Q: What does MS2 give for cubic Al3 F12 Y1 (space group Im3̄m) (remark: doubtful: it includes the strain energy of another functional's geometry)?
A: The E_mix (ref. YF₃ and AlF₃, both Pm3̄m) is 57.96 meV/atom.

Task: estimate the LDA result for a neutral nitrogen vacancy (V_N) (site 2 of 5) in monoclinic Ga6 N5 P1 (space group Cm) (24-atom supercell, referenced to the pure elements) (remark: doubtful: it includes the strain energy of another functional's geometry).
Answer: E_form 3.36 eV

Q: What does PBE give for a neutral N vacancy (site 3 of 8) in GeSi2N4 (space group Pm) (28-atom cell)?
A: The mean outward displacement of first-shell atoms from the defect site is -0.073 angstrom and the largest atomic shift in the host crystal is 0.157 angstrom.

Q: What does PBEsol give for a rhombohedral Ni1 Pd1(101̄0) slab (space group R3̄m) (d_slab = 3.8 Å)?
A: The theoretical energy band gap is 0.00 eV.

Q: What does PBE give for an orthorhombic Ni1 Pt1 Si2(010) slab (space group Pmc2₁) (d_slab = 5.7 Å)?
A: The WF is 4.75 eV.

Task: estimate the PBEsol result for a trigonal ordered PbS₀.₅Te₀.₅(112̄0) slab (space group P3m1) (d_slab = 6.5 Å).
Answer: average nearest-neighbor distance ⟨dNN⟩ 2.766 angstrom, distance between the top and bottom atomic planes of the slab 4.577 angstrom and shortest nearest-neighbor distance 2.536 angstrom

Task: estimate the r2SCAN result for a nanosheet of monoclinic ordered Sb₂S₁.₅Te₁.₅ (space group Cm) (2-layer stack) (remark: doubtful).
Answer: electron affinity (EA) 5.30 eV

Q: What does PBE give for a monoclinic C1 Ge1 Si2(010) slab (space group Cm) (d_slab = 8.6 Å)?
A: The VBM depth below vacuum is 4.88 eV.

Q: What does PBEsol give for an orthorhombic C1 Si1 Ti2(010) slab (space group Pmc2₁) (d_slab = 14.1 Å)?
A: The WF is 4.30 eV.

Q: What does PBEsol give for a trigonal Al3 In2 N6 Sc1(101̄0) slab (space group P31m) (d_slab = 14.8 Å)?
A: The VBM depth below vacuum is 5.42 eV.

Q: What does PBEsol give for an orthorhombic ordered W₀.₅Mo₀.₅(010) slab (space group Cmmm) (d_slab = 8.9 Å)?
A: The specific surface energy is 3.36 J/m².

Task: estimate the LDA result for a neutral Te vacancy (site 3 of 7) in GeBiSb3Te7 (space group P3m1) (36-atom cell).
Answer: theoretical gap between the highest occupied and lowest unoccupied levels 0.147 eV

Task: estimate the r2SCAN result for a neutral selenium vacancy (V_Se) (3-fold site) in lacunar spinel GaTa₄Se₈ (26-atom supercell, referenced to the pure elements) (remark: doubtful: it includes the strain energy of another functional's geometry).
Answer: E_form 3.13 eV

Task: estimate the PBEsol result for a (110) film of NiAl (about 8 Å thick, with Ti for the outermost Al).
Answer: WF 4.15 eV

Task: estimate the rigid-ion Morse (force field) result for an alpha-quartz SiO₂(0001) slab (space group P3₂21) (d_slab = 5.4 Å).
Answer: specific surface energy 2.65 J/m²
In the lab, SiO2 (quartz, P3121) shows a mean surface energy of 0.78 J/m² (powder).

Task: estimate the GFN1-xTB (tight binding) result for neutral oxygen at an interstitial site (Oᵢ) in trigonal ordered W₀.₇₅Mo₀.₂₅S₀.₅Se₁.₅ (space group P3m1) (36-atom simulation cell).
Answer: theoretical widest gap in the density of states around EF 0.835 eV and theoretical gap between the highest occupied and lowest unoccupied levels 0.835 eV

Q: What does PBE give for monoclinic ordered PtS₀.₅Se₀.₅Te (space group Pm)?
A: The DOS near EF (about ±0.4 eV) is 0.293 states/eV per atom.

Task: estimate the PET-OMat-S+D3(BJ) (machine-learned potential) result for trigonal ordered Ga₀.₅In₀.₅As₀.₁₂₅P₀.₃₇₅Sb₀.₅ (space group P3m1).
Answer: atomic volume 27.5 Å³/atom

Task: estimate the r2SCAN result for zinc replacing titanium (Zn_Ti) in B2 RuTi (dopant: Zn, 6.25%).
Answer: unit cell dimension a 3.065 angstrom, average bond length at the dopant site (8 nearest neighbors) 2.690 angstrom and change in average atomic volume -0.467 %

Task: estimate the rev-vdW-DF2 result for TiPtSe4 (space group P-3m1).
Answer: DOS near EF (about ±0.4 eV) 0.322 states/eV per atom

Q: What does AM05 give for hexagonal ordered PdTe₀.₅Se₀.₅ (space group P6̄m2) (remark: doubtful: it includes the strain energy of another functional's geometry)?
A: The E_mix (ref. PdSe and PdTe, both P63/mmc) is 10.71 meV/atom.

Q: What does PBE+D3(BJ) give for a neutral W interstitial in NbWS4 (space group P-6m2) (24-atom cell)?
A: The largest atomic shift in the host crystal is 2.993 angstrom.

Q: What does PBE give for ZrAs2 (space group Pnma)?
A: The DOS near EF (about ±0.4 eV) is 0.191 states/eV per atom.

Task: estimate the EAM (force field) result for a γ-TiCu(001) slab (d_slab = 5.8 Å).
Answer: specific surface energy 1.80 J/m²